Calculated properties

GAM gives Pt at the Ru position (PtRu) in ruthenium diboride (RuB$_2$) [Pmmn, #59] (1 in 8) a near-Fermi-level density of states (DOS, window half-width ≈ 0.4 eV) of 0.380 states/eV per atom.

HSE06 hybrid DFT predicts that Y at the Ca position (YCa) (site 2 of 3) in SrCa$_6$Mg$_2$ [P4/mmm, #123] (1 in 24) has a near-Fermi-level density of states (DOS, window half-width ≈ 0.4 eV) of 0.884 states/eV per atom.

GGA-PBEsol gives a neutral Zr vacancy (13-fold site) in Zr6CoAs2 [P31m] (27-atom cell) a near-Fermi-level density of states (DOS, window half-width ≈ 0.4 eV) of 0.898 states/eV per atom.

r2SCAN meta-GGA predicts that W$_3$Mo$_3$Ru$_7$ [R3m, #160] has a near-Fermi-level density of states (DOS, window half-width ≈ 0.4 eV) of 0.972 states/eV per atom.

r2SCAN meta-GGA gives a neutral Ir-on-vanadium antisite defect (Ir$_{\mathrm{V}}$) in VIr$_6$Rh [P4/mmm, #123] (32-atom cell) a near-Fermi-level density of states (DOS, window half-width ≈ 0.4 eV) of 0.915 states/eV per atom.

HSEsol predicts that Ag$_{14}$InSn [P4/mmm, #123] has a near-Fermi-level density of states (DOS, window half-width ≈ 0.4 eV) of 0.249 states/eV per atom.

MS-PBEl predicts that Ga substituting for Al in Pt2PdAl [P4/mbm] (1 in 8) has a near-Fermi-level density of states (DOS, window half-width ≈ 0.4 eV) of 0.625 states/eV per atom.

HSE06 hybrid DFT predicts that PtIn5 [Fmmm] has a near-Fermi-level density of states (DOS, window half-width ≈ 0.4 eV) of 0.199 states/eV per atom.

HSE06 hybrid DFT predicts that NiCu$_2$In [P4/mmm, #123] has a near-Fermi-level density of states (DOS, window half-width ≈ 0.4 eV) of 0.343 states/eV per atom.

AM05 gives α-nickel monosulfide [P6$_3$/mmc, #194] (under -1.5% of biaxial strain in the (0001) plane) a near-Fermi-level density of states (DOS, window half-width ≈ 0.4 eV) of 0.688 states/eV per atom.

optB88-vdW gives RuCuAl$_4$ [I4/mmm, #139] a near-Fermi-level density of states (DOS, window half-width ≈ 0.4 eV) of 0.487 states/eV per atom.

r2SCAN meta-GGA predicts that Y$_3$Ag$_3$Si$_2$Ge [P-62m, #189] has a near-Fermi-level density of states (DOS, window half-width ≈ 0.4 eV) of 0.160 states/eV per atom.

vdW-DF-C09 gives Ca substituting for Ba in Ba6IrPt2 [R-3] (1 in 24) a near-Fermi-level density of states (DOS, window half-width ≈ 0.4 eV) of 0.600 states/eV per atom.

GGA-PBEsol predicts that Pd at the Nb position (PdNb) in CrB-type niobium monoboride [Cmcm, #63] (1 in 14) has a near-Fermi-level density of states (DOS, window half-width ≈ 0.4 eV) of 0.313 states/eV per atom.

HSE06 hybrid DFT gives Cu at the Ni position (CuNi) (site 3 of 3) in Ca$_2$IrNi$_4$Sb$_3$ [C222, #21] (1 in 12) a near-Fermi-level density of states (DOS, window half-width ≈ 0.4 eV) of 0.542 states/eV per atom.

r2SCAN meta-GGA gives a neutral Fe-on-Ru antisite defect (FeRu) in RuFe$_2$Al$_3$ [P4/mmm, #123] (24-atom cell) a near-Fermi-level density of states (DOS, window half-width ≈ 0.4 eV) of 0.583 states/eV per atom, an electron spin polarization in an energy window around E$_F$ of -48.68 %, a net magnetic moment of the simulation cell (spin only) of 17.33 μB and a largest single-site spin moment (m$_{max}$) of 2.439 μB.

r2SCAN meta-GGA gives a neutral Al-on-La antisite in LaAl3Ge2 [P63/mmc] (48-atom cell) a near-Fermi-level density of states (DOS, window half-width ≈ 0.4 eV) of 0.391 states/eV per atom.

GGA-PBEsol predicts that a neutral Sr-on-Al antisite (site 1 of 3) in SrZn2Al6 [P4/mmm] (36-atom cell) has a near-Fermi-level density of states (DOS, window half-width ≈ 0.4 eV) of 0.420 states/eV per atom.

r2SCAN+rVV10 predicts that W$_4$Ni$_9$ [R-3m, #166] has a near-Fermi-level density of states (DOS, window half-width ≈ 0.4 eV) of 1.099 states/eV per atom.

BEEF-vdW gives neutral O in an interstitial position (O$_{\mathrm{i}}$) in Ag$_{15}$InSn$_4$ [P4/mmm, #123] (40-atom cell) a near-Fermi-level density of states (DOS, window half-width ≈ 0.4 eV) of 0.319 states/eV per atom.

HSE06 hybrid DFT predicts that Au at the Pd position (Au$_{\mathrm{Pd}}$) in A15 V$_3$Pd [Pm-3n, #223] (1 in 8) has a near-Fermi-level density of states (DOS, window half-width ≈ 0.4 eV) of 0.897 states/eV per atom.

r2SCAN meta-GGA predicts that Cl at the S position (ClS) (next to 3 Sn) in a sheet of TaSn$_2$S$_4$Se$_2$ (1 in 12) has a near-Fermi-level density of states (DOS, window half-width ≈ 0.4 eV) of 0.301 states/eV per atom.

HSE06 hybrid DFT gives CrRu$_5$ [Cm, #8] a near-Fermi-level density of states (DOS, window half-width ≈ 0.4 eV) of 0.701 states/eV per atom.

HSE06 hybrid DFT gives B at the S position (BS) in rock-salt scandium monosulfide [Fm-3m, #225] (3.7% B) a near-Fermi-level density of states (DOS, window half-width ≈ 0.4 eV) of 0.387 states/eV per atom.

r2SCAN-L gives W at the Al position (WAl) (6-fold site) in delta-Pd$_2$Al$_3$ [P-3m1, #164] (3.7% W) a near-Fermi-level density of states (DOS, window half-width ≈ 0.4 eV) of 0.314 states/eV per atom.

HSE06 hybrid DFT predicts that Y$_6$SbP$_2$Se$_3$ [P-1, #2] has a near-Fermi-level density of states (DOS, window half-width ≈ 0.4 eV) of 0.270 states/eV per atom.

HSE06 hybrid DFT gives Ir at the vanadium position (Ir$_{\mathrm{V}}$) in tetragonal rutile vanadium dioxide (1 in 8) (remark: doubtful: the cell isn't fully relaxed) a near-Fermi-level density of states (DOS, window half-width ≈ 0.4 eV) of 0.018 states/eV per atom, a net magnetic moment of the simulation cell (spin only) of 6 μB and a largest single-site spin moment (m$_{max}$) of 1.218 μB.

r2SCAN+rVV10 predicts that MgLa$_2$Ni$_4$Ge$_3$ [P-4m2, #115] has a near-Fermi-level density of states (DOS, window half-width ≈ 0.4 eV) of 0.686 states/eV per atom.

GGA-PBEsol predicts that ZrNbCGe [P-3m1, #164] has a near-Fermi-level density of states (DOS, window half-width ≈ 0.4 eV) of 0.386 states/eV per atom.

AM05 predicts that K at the Ta position (KTa) in ditantalum silicide (Ta$_2$Si) [I4/mcm, #140] (1 in 16) has a near-Fermi-level density of states (DOS, window half-width ≈ 0.4 eV) of 0.574 states/eV per atom.

DFT-LDA predicts that Zr$_2$VCo$_3$ [R-3m, #166] has a near-Fermi-level density of states (DOS, window half-width ≈ 0.4 eV) of 1.050 states/eV per atom.

HSE06 hybrid DFT gives O at the N position (ON) (site 3 of 3) in Hf$_2$MoN$_3$ [P-6m2, #187] (1 in 24) a near-Fermi-level density of states (DOS, window half-width ≈ 0.4 eV) of 0.387 states/eV per atom.